Computed values

## the gas-phase dissociative ionization e⁻ + InCl2(NSi2H6) → InCl2⁺ + NSi2H6 + 2 e⁻
PBE0-D3(BJ)//ωB97X-D3(BJ) results
remark: not checked against measurements
E<sub>th</sub> (thermochemical, 0 K): 11.19 eV

## wurtzite Al<sub>0.67</sub>Sc<sub>0.33</sub>N with Ti on 8.33% of the cation sites and C on 8.33% of the anion sites, fully relaxed Al<sub>28</sub>Sc<sub>16</sub>Ti<sub>4</sub>C<sub>4</sub>N<sub>44</sub> supercell, one special quasi-random structure
DFT-PBEsol results
ε<sub>11</sub>^S (static, ⊥ c): 11.17
static dielectric constant along c at fixed strain: 17.05

## reaction SiHCl<sub>2</sub>I(g) + e⁻ → SiHClI(g) + Cl⁻(g)
CCSD(T)//ωB97X-D3(BJ) results
remark: not checked against measurements
E<sub>th</sub> (thermochemical, 0 K): 1.06 eV

## the gas-phase dissociative ionization e⁻ + HfI2 → HfI + I⁺ + 2 e⁻
r²SCAN-D4//ωB97X-D3(BJ) results
remark: not checked against measurements; includes a large, rough spin-orbit shift
E<sub>th</sub> (thermochemical, 0 K): 14.34 eV

## breakup of the free negative ion GeH<sub>2</sub>Cl<sub>2</sub>⁻ into GeHCl<sub>2</sub> and H⁻ fragments
ωB97M-V//ωB97X-D3(BJ) results
remark: not checked against measurements
ΔE<sub>diss</sub>(0 K): 3.60 eV

## reaction RhF<sub>6</sub>* + H* → RhF<sub>5</sub>* + HF* on the Al/Rh-terminated RhAl(110) surface
rev-vdW-DF2 results
remark: this method missed its lab check; the surface itself rearranges; only an estimate, as no saddle converged; the top lies below the separated reactants or products
activation energy relative to the separately adsorbed reactants: -0.87 eV

## CoSn-type RhPb, cell and coordinates from the r²SCAN meta-GGA
r²SCAN with spin–orbit coupling + Boltzmann transport with a constant mean free path results
remark: not checked against measurements
orbital magnetoresistance with the field perpendicular to the current (three-axis average, field × mean free path = 100 T nm): 0.67 %
orbital magnetoresistance with the field perpendicular to the current (three-axis average, field × mean free path = 1000 T nm): 22 %
longitudinal orbital MR (three-axis average, field × mean free path = 100 T nm): 0.28 %
longitudinal orbital MR (three-axis average, field × mean free path = 1000 T nm): 11 %

## cubic diamond (carbon), vacancy adjacent to hydrogen at an interstitial site, charge -1, spin 1, about C3v symmetry, nucleus: C with 3 C at 1.49 to 1.50 Å, with the most spin, mean of 3 alike
DFT-HSE06 results
¹³C Fermi contact term a: 116 MHz
axial component b of the carbon-13 hyperfine tensor (A∥ = a + 2b): 27.6 MHz
integrated spin magnetization in the atom's Voronoi volume: 0.491 electrons
l = 0 projected spin population in the atom's PAW sphere: 0.041 electrons
l = 1 component of the spin population in the atom's PAW sphere: 0.304 electrons

## second intermediate (IM2) in the aqueous-phase, NH<sub>3</sub>-promoted hydrolysis of the Si-N bond of silicon nitride modeled as the cluster Si(NHSiH<sub>3</sub>)<sub>2</sub>(OH)-NHSiH<sub>3</sub>, 3 further explicit waters, etchant at 1 mol/L, associative path; at this point: adduct
B3LYP-D4/C-PCM results
Si–N(leaving group) distance: 1.777 Å

## amorphous In-Ga-Zn oxide (In:Ga:Zn = 1:4:1), O atom (bonded to 2 Ga and 2 Zn; to 2 Ga and 1 Zn without the defect; 3.12 Å from the defect) at an O vacancy holding two H (charge +2; as one H on metal and a hydroxyl; the missing O was bonded to 1 In and 2 Ga; nearest metals Ga at 1.6 Å, Ga at 2.0 Å, In at 2.6 Å, Ga at 3.2 Å and Ga at 3.3 Å)
DFT-r2SCAN results
remark: not checked against measurements; a learned potential made the glass; without the cell's charged background, about 0.2 eV higher per unit of positive charge; with the core hole its sign may differ
initial-state O 1s core-level shift (CLS) from the mean O binding energy in the defect-free film: 0.14 eV
O 1s BE shift (initial state only, same atom, defective minus pristine): 0.54 eV

## bare W(110), reaction MoF6 → MoF5* + F* at a full inhibitor layer of pyridine (bound by pyridine → C5H4N* + ½ H2; 4.7 per nm²), 1.48 nm² cell, gas at 10 Pa
transition-state theory on r²SCAN+rVV10 results
remark: not checked against measurements; each molecule is taken to wait as the bound ion; from a constrained structure, not a true saddle; other bonds change too; the inhibitors move aside, over an unknown barrier; the top may be a constrained point on the way into the layer; with estimated vibrations
base-10 logarithm of the reverse rate coefficient in s⁻¹ at 400 °C: 7.4

## gas-phase electron-impact dissociative ionization e + Si(CF<sub>3</sub>)Cl<sub>3</sub> → Si(CF<sub>3</sub>)Cl<sub>2</sub>⁺ + Cl + 2e
ωB97M-V//ωB97X-D3(BJ) results
remark: not checked against measurements
E<sub>th</sub> (thermochemical, 0 K): 12.94 eV

## low-density amorphous InGaZnO<sub>4</sub> (5.53 g/cm³), O atom (of a hydroxyl; neighbours Zn at 2.05 Å (which has 5 O), In at 2.22 Å (6 O), In at 2.25 Å (6 O); H at 0.967 Å; 0.97 Å from the defect) at interstitial H (charge +1; as a hydroxyl; nearest metals Zn at 2.6 Å, In at 2.7 Å, In at 2.8 Å, Ga at 3.2 Å and Ga at 3.2 Å)
LAK ΔSCF on r²SCAN geometries results
remark: a learned potential made the glass; includes a lasting rearrangement of the glass; without the cell's charged background, about 0.2 eV higher per unit of positive charge
O 1s core-level binding energy shift relative to the O average in the defect-free film: 1.50 eV

## c-silicon, substitutional bismuth dopant, net spin moment: 0 μB for charge +1, 1 μB for charge 0
DD-r²SCAN results
remark: depends on the cell's size; from an extrapolated curve; such barriers missed their lab check, and real ones can be far lower
classical electron capture barrier at charge +1 from the configuration coordinate diagram: 0.16 eV

## monoclinic HfO2(010) between W(110) electrodes, model's 47 O atoms bonded to four Hf in the monoclinic HfO2(010) in a stack
PBEsol on r²SCAN geometries results
remark: atoms' shifts narrowly missed their lab check; one small model of the interface; the shift's zero is unsure by a few tenths of an eV
mean O 1s binding energy shift in the initial-state approximation with respect to the average line position in monoclinic HfO<sub>2</sub>(010) at 3 to 5.5 Å from the metal: 0.22 eV
lowest value of the initial-state contribution to the O 1s binding energy shift, measured from the mean line in monoclinic HfO<sub>2</sub>(010) at a distance of 3 to 5.5 Å from the metal: -0.17 eV
max. initial-state O 1s BE shift vs. the mean line in m-HfO<sub>2</sub>(010) 3–5.5 Å from the metal: 0.65 eV

## reaction Ru(tmm)(CO)3* → Ru(tmm)(CO)2* + CO* on Ru(0001) precovered with 7.5 H per nm², 1.59 nm² cell, tmm: trimethylenemethane
harmonic transition-state theory on rev-vdW-DF2 results
remark: this method missed its lab check on clean surfaces' barriers; an adsorbed state may be short-lived; no saddle, as the path falls straight to the products; may be too fast, as any rise to the separated fragments isn't counted
log10 of the forward rate coefficient in s⁻¹ at 200 °C: 12.2
log10 of the forward rate coefficient in s⁻¹ at 300 °C: 12.3
log10 of the forward rate coefficient in s⁻¹ at 400 °C: 12.4

## Y-doped wurtzite Al<sub>0.75</sub>Sc<sub>0.25</sub>N with Y on 4.17% of cation sites, fully relaxed Al<sub>34</sub>Sc<sub>12</sub>Y<sub>2</sub>N<sub>48</sub> supercell, one special quasi-random structure
DFT (LDA) results
remark: not checked against measurements
lattice parameter a: 3.231 Å
lattice constant c: 4.962 Å

## third intermediate in the aqueous cleavage of the Sb-O bond of Sb(OH)2-OSb(OH)2 (a cluster model of the native oxide of a III-V compound of Sb) by water, 3 further explicit waters, in pure water, associative path; at this point: adduct
B3LYP-D4/C-PCM results
Sb–O(leaving group) distance: 2.616 Å

## sinoite (disilicon dinitride oxide), missing nitrogen atom, charge 0, spin 1/2, about C1 symmetry, nucleus: N with 3 Si at 1.71 to 1.72 Å, 4.67 Å from the atom with the most spin
DFT-HSE06 results
remark: a lower, rearranged state exists; the state is in doubt
isotropic part of the nitrogen-14 hyperfine tensor: 13.0 MHz
dipolar hyperfine coupling T of ¹⁴N (A∥ = A<sub>iso</sub> + 2T): 2.74 MHz
e²Qq/h (¹⁴N): -1.84 MHz
asymmetry parameter of the electric-field-gradient (EFG) tensor: 0.19
integrated spin magnetization in the atom's Voronoi volume: 0.051 electrons
l = 0 projected spin population in the atom's PAW sphere: 0.005 electrons

## Al<sub>2</sub>O<sub>3</sub> (alumina), PKA on the O sublattice, corundum, PKA CN = 4 (Al), N = 190 atoms, T = 0 K, impulse ~3° off [11-20] and 24° off a PKA→ligand vector, impact parameter b = 0.2 Å for the O atom 4.8 Å ahead
r²SCAN molecular dynamics results
greatest distance of the primary recoil atom from its original site for an initial kinetic energy of 39.1 eV: 2.74 Å
greatest distance of the primary recoil atom from its original site for an initial kinetic energy of 42.8 eV: 4.34 Å

## polar orthorhombic (Pca21) HfO<sub>2</sub>, (001) layer biaxially strained by 0%
r²SCAN+rVV10 results
remark: not checked against measurements
ε<sub>r</sub>^S (static, mean): 20.9
static dielectric constant normal to the film at fixed strain: 21.3
ε<sub>∞</sub> (mean): 4.73
static dielectric tensor component ε<sub>11</sub> at fixed strain, with 1 along the long axis a: 18.7
constant-strain static dielectric constant, b-axis component: 22.8
static dielectric tensor component ε<sub>33</sub> at fixed strain, with 3 along the polar axis c: 21.3

## *SiCl(CH<sub>3</sub>)<sub>2</sub> → *Si(CH<sub>3</sub>)<sub>2</sub> + *Cl over Ni(111)
harmonic transition-state theory on rev-vdW-DF2 results
remark: this method missed its lab check on barriers
log10 of the forward rate coefficient in s⁻¹ at 200 °C: 12.2
log10 of the forward rate coefficient in s⁻¹ at 300 °C: 12.2
log10 of the forward rate coefficient in s⁻¹ at 400 °C: 12.3
300 °C reverse rate constant per site at unit coverages, log10(k/s⁻¹): 8.3

## adsorbate-free (111) surface of CoSi<sub>2</sub> with Si/Co/Si as its top three atomic layers, F atom (bonded to Si of the surface; one of 2 alike) of reacted F2 (split into 2 × F (on Si)), coverage = 0.91/nm2
r²SCAN+rVV10 results
remark: other products may be lower
adsorbate–substrate bond distance d(F–Si): 1.60 Å
perpendicular height above the outermost heavy atom of the adsorbate-free substrate: 1.5 Å

## Al at the Σ9 (114)[1-10] symmetric tilt boundary in body-centred cubic Mo, dopant on Mo site, 1.19 dopant atoms/nm²
PBEsol + Landauer transport results
remark: the same calculation in r2SCAN missed its lab check on pure metals' clean boundaries; may not be converged
solute-induced increase in specific grain boundary resistance: -0.013 fΩ m²
specific resistance: 0.826 fΩ m²
average reflection probability R: 51.2 %
Landauer conductance per unit area: 0.6199 ×10¹⁵ S/m²

## polar orthorhombic (Pca21) Hf0.5Zr0.5O2 with Gd on 6.25% of the cation sites, Ge on 3.12% of the cation sites and compensating vacancies on 1.56% of the O sites, stress-free, one quasi-random Zr15Hf14Gd2GeO63 cell, uniform polarization reversal through the tetragonal structure
DFT (LDA) results
remark: not checked against measurements
barrier height for polarization switching: 35.3 meV per formula unit
energy of the switched state relative to the initial state, with the dopant sites unchanged: 22.2 meV per formula unit
spontaneous polarisation along c, taken as half the switched charge: 47.8 μC cm⁻²

## diffusion of the Si self-interstitial along the coincidence interface of tetragonal MoSi2(110) with bcc Ta(110), CSL-type match of 3:7 surface cells, in-plane rotation 24.7°, Ta strain 1.4% and -3.1%
RPBE results
remark: the same calculation in r2SCAN missed its lab check; an idealized interface
activation energy for migration along [-111]: 0.99 eV
in-plane hopping barrier perpendicular to [-111]: 0.99 eV
lowest activation energy for migration along the boundary minus that in the bulk: 0.60 eV
migration barrier in the easiest direction minus the bulk's, plus the segregation energy: -2.87 eV

## gas-phase reaction SiCl3(CH2CH2CH3) + Si(OCH3)(OSiH3)3 → SiCl2(OCH3)(CH2CH2CH3) + SiCl(OSiH3)3, second reactant: a molecular model of a methoxy group; surface modeled: silica
PW6B95-D3(BJ)//ωB97X-D3(BJ) results
remark: not checked against measurements; part of the path wasn't followed, so the barrier may be higher
enthalpy barrier at 298 K with respect to the free reactants on the singlet potential energy surface: 81.1 kJ/mol

## fourth transition state in the aqueous cleavage of the Si-N bond of Si(NH2)3-NHSiH3 (a cluster model of silicon nitride) by H3PO4 with H3O⁺, 3 further explicit waters, etchant at 1 mol/L, its parts already together, associative path; at this point: 2 H transfers
B3LYP-D4/C-PCM results
Si–N(leaving group) distance: 1.782 Å
imaginary frequency magnitude: 413 cm^-1

## the aqueous equilibrium [Co(H2O)6]³⁺ + C3H3N2⁻ ⇌ [Co(C3H3N2)(H2O)5]²⁺ + H2O, ligand, in any protonation state: imidazole
ωB97M-V/SMD//B3LYP-D4 with no outer waters results
remark: this method missed its lab check; the method's mean absolute error on like measurements is 8.1 log units; a ligand is largely a radical, so the oxidation state is only formal
decadic logarithm of the complexation constant at 25 °C: 37.5
standard Gibbs free energy of reaction at 25 °C: -214.1 kJ/mol

## CCHCHCHC on CsCl-structured RuSi(110), mixed Ru/Si termination
optB88-vdW//rev-vdW-DF2 results
remark: the same calculation in rev-vdW-DF2 missed its lab check
E<sub>form</sub> using CH<sub>4</sub> gas and H<sub>2</sub> gas as references: 6.52 eV

## SiCl(CH<sub>3</sub>)<sub>3</sub> + Al(CH<sub>3</sub>)<sub>3</sub> → Si(CH<sub>3</sub>)<sub>4</sub> + Al(CH<sub>3</sub>)<sub>2</sub>Cl (gas-phase ligand exchange)
transition-state theory with Eckart tunneling on ωB97M-V//ωB97X-D3(BJ) results
remark: not checked against measurements
log₁₀ reaction probability per collision (100 °C, high-pressure limit): -19.2
log₁₀ reaction probability per collision (200 °C, high-pressure limit): -16.4
log₁₀ reaction probability per collision (300 °C, high-pressure limit): -14.6
log₁₀ reaction probability per collision (400 °C, high-pressure limit): -13.3

## clean Cu(111), surface Cu atom (bonded to 9 Cu, and to 2 F of the adsorbate; 0.1 Å above the adsorbate-free surface's top heavy atom) beside reacted F2 (split into 2 × F (on Cu)), coverage = 1.14/nm2
r²SCAN ΔSCF on r²SCAN+rVV10 geometries results
remark: its lab check passed, but had no case like this; other products may be lower
Cu 2p3/2 XPS peak position on a Fermi-referenced binding-energy scale calibrated with one measured line: 932.17 eV
Cu 2p3/2 binding energy shift relative to the substrate peak: -0.63 eV
initial-state term of ΔE<sub>B</sub>(Cu 2p3/2) relative to the substrate line: -0.77 eV
final-state component of the Cu 2p3/2 CLS (referenced to the substrate line): 0.14 eV